With WC, we obtain for Au2Ag (P63/mmc) a density of states within about 0.2 eV of the Fermi level of 0.250 states/eV per atom.